Calculated properties

clean Mo(110), N atom (bonded to H and 2 Si, and to Mo of the surface) of intact adsorbed SiMe3(NHSiMe3), adsorbate coverage of 0.89 per nm² | PBEsol ΔSCF on r2SCAN+rVV10 geometries (remark: its lab check passed, but had no case like this) | N 1s binding energy (referenced to the Fermi level, calibrated to one measured line): 398.50 eV
β-Si₃N₄(0001) surface with 6.0 NH₂ and 6.0 NH groups per nm², N atom (in ClH3NSi; bonded to 2 H and Si; accepting an H bond from N) of the adsorbed product of the step N-SiHCl2* + NH3 → N-SiHCl(NH2)* + HCl (earlier: SiHCl3 binds at N-H and loses Cl as HCl), adsorbate coverage of 0.67 per nm² | PBEsol ΔSCF on r2SCAN+rVV10 geometries (remark: its lab check passed, but had no case like this; the product may have lower forms) | N 1s core ionization energy (relative to the vacuum level of the surface with no adsorbate, calibrated using one experimental peak): 403.38 eV | ΔBE(N 1s) vs. the substrate peak: 2.82 eV
α-cristobalite SiO₂(101) with 4.9 Q³ silanols/nm², N atom (in C6H19HfInN3O2; bonded to 2 C, Hf and In) of the adsorbed product of the step In-O-H* + Hf(NMe2)4 → In-O-Hf(NMe2)3* + HNMe2 (earlier: InMe3 binds at O-H and loses Me as CH4, then H2O replaces the grafted group's Me with OH, releasing CH4 (twice)), adsorbate coverage of 0.61 per nm² | r2SCAN ΔSCF on r2SCAN+rVV10 geometries (remark: its lab check passed, but had no case like this; the product may have lower forms) | N 1s core ionization energy (relative to the vacuum level of the surface with no adsorbate, calibrated using one experimental peak): 404.43 eV
amorphous InGaZnO4 with 6.9 OH per nm², N atom (bonded to 2 C and Si, and to Ga of the surface) of intact adsorbed SiH3(NMe2), coverage 0.86 per nm² | HSE06 ΔSCF on r2SCAN+rVV10 geometries (remark: its lab check passed, but had no case like this; one small patch, and a learned potential made the glass; the surface is metastable, as it has a lower form; partly dissociated, with a bond stretched by over 18%) | N 1s core ionization energy (relative to the vacuum level of the surface with no adsorbate, calibrated using one experimental peak): 403.72 eV